Compound, Symmetry, Case, Functional, Remark, Result
CsB3H3, Fm-3m, "neutral Cs_i defect, cell size N_atoms = 28", B1WC, doubtful, net spin moment of the cell 0.500 μB; largest spin moment on one atom 0.025 μB
Bi2Se3O10, C2/c, "Co_Bi defect, on 1 of 4 sublattice sites", r²SCAN+rVV10, -, net spin moment of the cell 4 μB; largest spin moment on one atom 2.951 μB
Y3Sc2InN6, P-3m1, "neutral Vac_Y defect (site 1 of 2), cell size N_atoms = 48", r²SCAN+D3(BJ)-ATM, "doubtful: the moment doesn't fit the electron count, so bands are partly filled on this k-mesh", net spin moment of the cell 2.335 μB; largest spin moment on one atom 0.351 μB
foordite tin niobate, -, "Zr_Nb defect, Zr doping level: 25%", r²SCAN+D3(BJ), -, net spin moment of the cell 1 μB; largest spin moment on one atom 0.156 μB
Cd2ZnSeTe2, P3m1, "Sb_Te defect (site 3 of 4), on 1 of 16 sublattice sites", PBEsol, "doubtful: the moment doesn't fit the electron count, so bands are partly filled on this k-mesh", net spin moment of the cell 0.556 μB; largest spin moment on one atom 0.122 μB
Nb2VPd9, P4/mmm, "Ti_Nb defect, on 1 of 4 sublattice sites", r2SCAN, -, net spin moment of the cell 5.558 μB; largest spin moment on one atom 2.276 μB
MgVO3, Cmcm, "Al_Mg defect, on 1 of 6 sublattice sites", mBEEF, -, net spin moment of the cell 6.999 μB; largest spin moment on one atom 1.812 μB
NaTl2AlF6, Fm-3m, "Zn_Tl defect, on 1 of 8 sublattice sites", r2SCAN, -, net spin moment of the cell 1 μB; largest spin moment on one atom 0.325 μB
RaMnTeO6, P312, "neutral Xe_i defect, cell size N_atoms = 27", r2SCAN, -, net spin moment of the cell 9 μB; largest spin moment on one atom 2.601 μB
PbMn2I6, C2/m, "neutral Pb_I defect (next to 1 Mn and 2 Pb), cell size N_atoms = 36", rVV10, -, net spin moment of the cell 39 μB; largest spin moment on one atom 4.526 μB
Ag3VSe4, P-43m, "neutral Ag_i defect, cell size N_atoms = 32", r²SCAN+D3(BJ), -, net spin moment of the cell 1 μB; largest spin moment on one atom 0.489 μB
GaAl4BN6, P3, "C_N defect (site 1 of 4), on 1 of 18 sublattice sites", PBEsol, -, net spin moment of the cell 1 μB; largest spin moment on one atom 0.304 μB
Rb2N3I, P4/mbm, "Se_I defect, on 1 of 8 sublattice sites", r2SCAN, -, net spin moment of the cell 1 μB; largest spin moment on one atom 0.841 μB
Mg7ZnO8, Pmmm, "N_O defect (site 1 of 4), on 1 of 16 sublattice sites", HSE06, -, net spin moment of the cell 1 μB
Ge2SSe3, Cm, "As substituting for Se (site 3 of 3), 5.56% As", HLE17, -, net spin moment of the cell 1.002 μB; largest spin moment on one atom 0.479 μB
Ca3SiO, Imma, "Cr_Ca defect (11-fold site), on 1 of 18 sublattice sites", revPBE0, -, net spin moment of the cell 4 μB; largest spin moment on one atom 3.432 μB